* amorphous indium gallium oxide with an atomic In:Ga ratio of 2:1, pristine structure from quench run 6: r2SCAN ΔSCF (remark: such values missed their lab check; a learned potential made the glass) shift of the mean ΔBE (O 1s − In 3d) from its value in crystalline In2O3 -0.05 eV, change in mean [BE(O 1s) − BE(Ga 2p)] vs. crystalline β-Ga2O3 -0.43 eV